DFT results

crystal  symmetry  case  theory  remark  result
CTe<sub>2</sub>  Pbcn  -  rVV10  -  calculated smallest valence-to-conduction band gap at the same k-point 0.670 eV
iridium(III) iodide (IrI3)  P-31m  -  DFT-LDA  -  average volume per atom 32.3 Å³ per atom
C<sub>4</sub>H<sub>8</sub>N<sub>2</sub>O<sub>4</sub>  C2/m  -  r2SCAN+D3(BJ)  doubtful  electron effective mass 1.80 mₑ
BaGe<sub>2</sub>O<sub>3</sub>  C2/c  at 2 gigapascals  evGW0@PBEsol  -  strong-absorption onset (α = 10 μm⁻¹) 3.280 eV; reflectance at 589 nm 14.26 %; refractive index at 589 nm 2.213; k at 589 nm 0.000; refractive index at 193 nm 1.950; k at 193 nm 0.882
Sn2VMo2Te10  P-3m1  -  rVV10  -  calculated bandgap energy 0.00 eV
GaAu  P2<sub>1</sub>/m  -  GGA-PBEsol  -  volumetric mass density 12.88 g/cm3; avg. NN distance r<sub>NN</sub> 2.580 Å; cell parameter a 3.624 Å; unit-cell parameter b 3.649 Å; cell parameter along the c axis 5.206 Å; cell angle beta (conventional cell) 93.02 deg
Mn<sub>2</sub>LaGeSi  I4mm  moments aligned ferromagnetically  mBEEF  -  total magnetic moment per atom 1.24 Bohr magnetons per atom
Sn<sub>3</sub>Pd<sub>8</sub>  C2/m  +4.5% strain applied along the [100] axis  GGA-PBEsol  doubtful: the average over energy may be far from the value at the Fermi level itself, and can even change the other way  electronic density of states near the Fermi level (within about 0.4 eV) 0.475 states/eV per atom
Ti2FeCo  P4/mmm  -  DFT-LDA  -  total magnetic moment per atom 0.00 Bohr magnetons per atom
Cd3S2Se  R3m  -  r²SCAN  -  average volume per atom 26.5 Å³ per atom
YPt2Ge2  P4/nmm  at 3 GPa  GGA-PBEsol  -  lowest optical phonon frequency at Γ (imaginary shown as negative) 53.37 1/cm
CrUBa<sub>2</sub>O<sub>6</sub>  P4/mmm  P4/mmm-ordered, unlike-pair fraction 33%  HSE  -  total magnetic moment per atom 0.40 Bohr magnetons per atom
MgP<sub>2</sub>O<sub>6</sub>  P-31m  -  HSE12  -  calculated bandgap energy 9.09 eV
InScNa<sub>2</sub>Cl<sub>6</sub>  R3  +1.5% strain applied along the [1-100] axis  GGA-PBEsol  doubtful  electron effective mass 4.90 mₑ
TiSHCl  R3m  -1.6% (0001) biaxial strain  TM  -  harmonic average of the effective mass of holes over crystal directions 0.987 mₑ
GaB<sub>3</sub>N<sub>2</sub>As<sub>2</sub>  P-6m2  in the unit cell of AlB<sub>3</sub>N<sub>2</sub>As<sub>2</sub>  vdW-DF3-opt1  -  electronic density of states near the Fermi level (within about 0.2 eV) 0.271 states/eV per atom
MoMn2AlB4  Pmmm  -  MACE-MPA-0 (machine-learned potential)  -  shear modulus (VRH average) 143.8 GPa; Young's modulus (Voigt–Reuss–Hill average) 354.0 GPa; Poisson's ratio (Voigt–Reuss–Hill average) 0.231; speed of sound (longitudinal, polycrystalline) 8.065 km/s; polycrystalline transverse sound velocity 4.773 km/s; Θ<sub>D</sub> (elastic) 754.6 K
Hg<sub>2</sub>Pb<sub>3</sub>S<sub>4</sub>Se  I-4m2  -  PET-OMat-S (machine-learned potential)  -  average volume per atom 33.2 Å³ per atom
Hg<sub>2</sub>AuAg<sub>3</sub>O<sub>8</sub>  P-1  -1% strain applied along the [100] axis  HSE  -  distance from Hg to its farthest first-shell neighbor 2.592 Å; mean lateral strain ε<sub>lat</sub> 0.364 %
NpS  Fm-3m  -  GGA-PBEsol  -  total magnetic moment per atom 1.92 Bohr magnetons per atom
PdRu<sub>2</sub>Si<sub>2</sub>  P4/mbm  -  PET-OMat-S (machine-learned potential)  -  average volume per atom 13.6 Å³ per atom
W<sub>2</sub>VSi<sub>6</sub>  Immm  +1.6% strain along [100], no Poisson relaxation  r²SCAN  -  electronic density of states near the Fermi level (within about 0.2 eV) 0.286 states/eV per atom; strain energy 3.616 meV/atom; uniaxial normal stress (compression negative) 5.585 GPa
C7H3IN4  P21  at 1.5 GPa  DFT-LDA  doubtful  electron effective mass 5.32 mₑ
HfLaNO<sub>2</sub>  Pmma  -  GGA-PBEsol  -  E<sub>form</sub> -2.86 eV per atom
VAg<sub>2</sub>PO<sub>6</sub>  C2/m  +2% biaxial (100) strain at constant perpendicular cell length  r²SCAN  doubtful  harmonic average of the effective mass of holes over crystal directions 4.240 mₑ
AlCr<sub>2</sub>LuO<sub>6</sub>  R3  -  PBEsol+U  -  largest local spin magnetic moment μ<sub>spin</sub> 2.907 Bohr magnetons
In<sub>5</sub>NAs<sub>4</sub>  I4/mmm  -  HSE  -  electronic density of states near the Fermi level (within about 0.2 eV) 0.331 states/eV per atom
Ir<sub>2</sub>RuZr  P4/mmm  -  GGA-PBEsol  without LO-TO splitting  highest-frequency Γ mode without LO–TO splitting 225 1/cm
Cd4ZnSTeSe3  C2  -  HSE  -  calculated smallest valence-to-conduction band gap at the same k-point 1.515 eV
PbLa<sub>2</sub>CaO<sub>6</sub>  R-3  -  HSE  -  calculated bandgap energy 4.21 eV
Ni<sub>3</sub>Pt<sub>4</sub>Co<sub>2</sub>Fe<sub>3</sub>  P2/m  -  r²SCAN  -  electronic density of states near the Fermi level (within about 0.4 eV) 0.500 states/eV per atom; spin polarisation of the electronic states near the Fermi level -39.72 %; largest local spin magnetic moment μ<sub>spin</sub> 3.252 Bohr magnetons
Pt<sub>6</sub>Rh<sub>2</sub>Mn  C2/m  -  GGA-PBEsol  not the ground state  E<sub>form</sub> -0.12 eV per atom